Calculations on the band of the O-H stretch of weakly hydrogen-bonded OH bonded to Si (the higher in wavenumber of 2 such; 2 modes per cell) at the reacting site before the step O-SiMe3* + ZrCl4 → O-ZrCl3* + SiMe3Cl (earlier: SiMe3(NMe2) binds at O-H and loses NMe2 as HNMe2) on α-cristobalite SiO₂(101) with a single-silanol density of 4.9 nm⁻² (1.6 nm² cell) with rev-vdW-DF2 (remark: not checked against measurements) yield an infrared intensity (per cell, field normal to the surface) of 1.4 km/mol.